Simulation summary

compound & space group & system & theory & net p-electron spin within the atom's projector augmented-wave sphere [electrons] \\
\hline
MgO & Fm-3m & Na on Mg's site next to a vacancy of Mg, charge 0, spin 3/2, about Cs symmetry, nucleus: O with 5 Mg at 2.13 to 2.22 Å, 2.9 Å from the atom with the most spin & DFT-HSE06 & 0.614 \\